## tetragonal BaCdGaGe2 in I-4m2, #119
DFT (r2SCAN) results
DOS near EF (about ±0.2 eV): 0.282 states/eV per atom
polarization-averaged intraband plasma energy: 3.884 eV
bare in-plane plasma frequency ωp,ab: 4.492 eV
Drude ħω_p (c-axis component): 2.213 eV
ρ0λ averaged over transport directions: 25.44 10⁻¹⁶ Ω m²
basal-plane ρλ: 19.50 10⁻¹⁶ Ω m²

## PdB in Cmcm
r²SCAN+rVV10 results
DOS near EF (about ±0.2 eV): 0.339 states/eV per atom
Fermi-surface average of vF: 5.763 10⁵ m/s

## orthorhombic Y2Mn4SnSi3 in Amm2, #38
optB88-vdW results
DOS near EF (about ±0.2 eV): 0.663 states/eV per atom
spin polarization near EF: -23.30 %
largest single-site spin moment (m_max): 1.901 μB

## tetragonal Ta4CoSi in I422, #97, +1.6% uniaxial deformation along [110], cell otherwise fixed
DFT-PBEsol results
DOS near EF (about ±0.2 eV): 0.911 states/eV per atom
strain-induced change in total energy: 4.809 meV atom⁻¹
tension-positive uniaxial stress: 6.020 GPa

## EuCo2Ge2 in I4/mmm
hybrid DFT (HSE06) results
DOS near EF (about ±0.2 eV): 0.255 states/eV per atom
spin polarization near EF: 17.92 %
largest single-site spin moment (m_max): 6.930 μB

## tetragonal InMg5 in P4/mmm, #123
DFT-PBEsol results
DOS near EF (about ±0.2 eV): 0.415 states/eV per atom
polarization-averaged intraband plasma energy: 8.018 eV
bare in-plane plasma frequency ωp,ab: 8.256 eV
Drude ħω_p (c-axis component): 7.519 eV
ρ0λ averaged over transport directions: 9.014 10⁻¹⁶ Ω m²
basal-plane ρλ: 8.630 10⁻¹⁶ Ω m²

## Ta5W in Cmmm
rev-vdW-DF2 results
DOS near EF (about ±0.2 eV): 1.120 states/eV per atom

## orthorhombic Ta4CuAu2 in Cmmm, #65
r²SCAN+rVV10 results
DOS near EF (about ±0.2 eV): 0.700 states/eV per atom

## tetragonal HfPtPdCu in I-4m2, #119
DFT (r2SCAN) results
DOS near EF (about ±0.2 eV): 0.348 states/eV per atom
Fermi-surface average of vF: 5.796 10⁵ m/s

## orthorhombic Cu5Ag3 in Amm2, #38
DFT (r2SCAN) results
DOS near EF (about ±0.2 eV): 0.310 states/eV per atom

## Ba2Li2CoO2Se2 in I4/mmm
DFT (r2SCAN) results
remark: doubtful: the cell isn't fully relaxed
DOS near EF (about ±0.2 eV): 0.064 states/eV per atom
spin polarization near EF: -29.59 %
largest single-site spin moment (m_max): 2.459 μB

## KNi2Se2 in I4/mmm
DFT (LDA) results
DOS near EF (about ±0.2 eV): 1.035 states/eV per atom

## orthorhombic W3Ir5 in Amm2, #38, using the V3Ir5 cell parameters
MS2 results
DOS near EF (about ±0.2 eV): 0.513 states/eV per atom

## rhombohedral Pd3TeSe5 in R3, #146
SOGGA results
DOS near EF (about ±0.2 eV): 0.444 states/eV per atom

## rhombohedral Nb2Cr3Mo in R-3m, #166, (0001)-plane biaxial strain: -0.5%
DFT-PBEsol results
DOS near EF (about ±0.2 eV): 1.200 states/eV per atom
strain-induced change in total energy: 0.509 meV atom⁻¹
average in-plane stress (tensile positive): -1.391 GPa

## tetragonal Sc2Ag3 in I4/mmm, #139, under an applied pressure of 5 GPa
DFT-PBEsol results
DOS near EF (about ±0.2 eV): 0.654 states/eV per atom